DFT results

crystal  case  theory  lowest optical phonon frequency at Γ (imaginary shown as negative) [1/cm]
zinc-blende Si0.5Ge0.5  (001) in-plane biaxial strain of -1.6%  GFN1-xTB (tight binding)  341.4